Task: estimate the r²SCAN+rVV10 result for a (201)-oriented surface of Bi2InBa2F [P212121, No. 19].
Answer: surface energy per unit area 0.63 J/m^2

Task: estimate the DFT-r2SCAN result for a (113)-oriented surface of Zn2CuNi12V [P4/mmm, No. 123].
Answer: surface energy per unit area 2.24 J/m^2

Task: estimate the r²SCAN+rVV10 result for a (120)-oriented surface of AlIn9Sb2As8 [P-4, No. 81].
Answer: surface energy per unit area 0.68 J/m^2

Task: estimate the DFT-r2SCAN result for a (11-26)-oriented surface of Rh3Al5O12 [R3, No. 146] (remark: may be polar).
Answer: surface energy per unit area 2.08 J/m^2

Task: estimate the DFT-r2SCAN result for a (100)-oriented surface of SiAs2O5 [Cmc21, No. 36].
Answer: surface energy per unit area 0.05 J/m^2

Q: What does DFT-r2SCAN give for a (10-1)-oriented surface of GaInK2SeS3 [C2/c, No. 15] (remark: perhaps lowered by a distortion)?
A: The surface energy per unit area is 0.39 J/m^2.

Q: What does DFT-r2SCAN give for the (0001) surface of Zr5As3O [P63/mcm]?
A: The surface energy per unit area is 1.29 J/m^2.

Task: estimate the DFT-r2SCAN result for the (10-10) surface of Ti6ZnAl [P-6m2].
Answer: surface energy per unit area 1.93 J/m^2

Task: estimate the DFT-r2SCAN result for a (110)-oriented surface of MgB2O4 [I-4, No. 82] (remark: may be polar).
Answer: surface energy per unit area 1.89 J/m^2

Task: estimate the r²SCAN+rVV10 result for the (02-21) surface of Li2Rh3Sn [P-3m1].
Answer: surface energy per unit area 1.70 J/m^2

Task: estimate the DFT-r2SCAN result for a (112)-oriented surface of SnZnN2 [P-4m2, No. 115].
Answer: surface energy per unit area 1.69 J/m^2

Q: What does DFT-r2SCAN give for a (011)-oriented surface of Nb2Cd2O7 [Ima2, No. 46] (remark: may be polar)?
A: The surface energy per unit area is 1.37 J/m^2.

Task: estimate the DFT-r2SCAN result for a (11-26)-oriented surface of Tc4Ti2Sc [R-3m, No. 166].
Answer: surface energy per unit area 2.82 J/m^2

Task: estimate the DFT-r2SCAN result for a (116)-oriented surface of Rh2SrGe2 [I4/mmm, No. 139].
Answer: surface energy per unit area 1.19 J/m^2

Q: What does DFT-r2SCAN give for a (010)-oriented surface of Mo3Y2O12 [C2/c, No. 15]?
A: The surface energy per unit area is 0.48 J/m^2.

Q: What does r²SCAN+rVV10 give for a (0001)-oriented surface of TaInS2 [P-6m2, No. 187]?
A: The surface energy per unit area is 0.34 J/m^2.

Q: What does DFT-r2SCAN give for a (10-11)-oriented surface of WTa14PdAg16O48 [R-3, No. 148] (remark: may be polar)?
A: The surface energy per unit area is 1.29 J/m^2.

Task: estimate the DFT-r2SCAN result for a (01-1)-oriented surface of YLaB2O6 [P-1, No. 2].
Answer: surface energy per unit area 1.15 J/m^2

Task: estimate the DFT-r2SCAN result for a (010)-oriented surface of Ga2In4O9 [Cmcm, No. 63].
Answer: surface energy per unit area 1.19 J/m^2

Task: estimate the r²SCAN+rVV10 result for a (530)-oriented surface of Be3Cd2Se4S [Cmc21, No. 36].
Answer: surface energy per unit area 0.55 J/m^2

Q: What does DFT-r2SCAN give for a (100)-oriented surface of Zr3GeO7 [P-1, No. 2]?
A: The surface energy per unit area is 0.08 J/m^2.

Q: What does DFT-r2SCAN give for a (20-23)-oriented surface of W3TaN6 [P63/mcm, No. 193]?
A: The surface energy per unit area is 2.39 J/m^2.

Q: What does DFT-r2SCAN give for a (121)-oriented surface of FeMg5SiO8 [Immm, No. 71] (remark: may be polar)?
A: The surface energy per unit area is 1.77 J/m^2.

Task: estimate the DFT-r2SCAN result for a (11-2)-oriented surface of SnPO4F [C2/c, No. 15].
Answer: surface energy per unit area 0.88 J/m^2

Task: estimate the r²SCAN+rVV10 result for a (100)-oriented surface of A15 Nb3Ge.
Answer: surface energy per unit area 2.43 J/m^2

Task: estimate the DFT-r2SCAN result for the (301) surface of Na [P42/mnm].
Answer: surface energy per unit area 0.24 J/m^2
Measurements on Na (bcc, Im-3m) find a mean surface energy of 0.273 J/m² (polycrystal, ultrasonic measurement).

Q: What does DFT-r2SCAN give for the (001) surface of Zr24GeO47 [P1]?
A: The surface energy per unit area is 1.45 J/m^2.

Q: What does DFT-r2SCAN give for a (111)-oriented surface of ScC [Pnma, No. 62]?
A: The surface energy per unit area is 1.80 J/m^2.

Q: What does DFT-r2SCAN give for the (121) surface of InAl2BO6 [Pnma]?
A: The surface energy per unit area is 1.52 J/m^2.

Task: estimate the DFT-r2SCAN result for the (010) surface of Nd2Ir2O7 [Cmc21].
Answer: surface energy per unit area 0.74 J/m^2

Q: What does DFT-r2SCAN give for a (112)-oriented surface of FeCoN2 [P-4m2, No. 115]?
A: The surface energy per unit area is 1.50 J/m^2.

Q: What does DFT-r2SCAN give for a (111)-oriented surface of Ir7Ni [Fm-3m, No. 225]?
A: The surface energy per unit area is 2.45 J/m^2.